[HSE06@PBE] cubic CdRh2O4 (space group Fd-3m): calculated lowest direct bandgap = 2.463 eV
[PBE] FeAgSnSb (space group Pmn21): ρ = 8.259 g cm⁻³, avg. NN distance r_NN = 2.706 Å, cell parameter a = 3.272 Å, unit cell dimension b = 8.794 Å, c-axis length = 5.650 Å, average distance from the Fe site to its 10 nearest neighbors = 2.876 Å